Calculated properties

Within DFT-PBEsol, the band of the Si-O stretch of OH bonded to Hf and Si (one mode per cell) at the reacting site after the step O-Hf(NEtMe)(OH)2* + H2O → O-Hf(OH)3* + HNEtMe (earlier: Hf(NEtMe)4 binds at O-H and loses NEtMe as HNEtMe, then H2O replaces the grafted group's NEtMe with OH, releasing HNEtMe (twice)) on low-cristobalite SiO2(101) (single-silanol coverage: 4.9 nm⁻²) (cell covering 1.6 square nanometres) (remark: the product may have lower forms) is found to have an average length of the stretching bonds of 1.679 Å.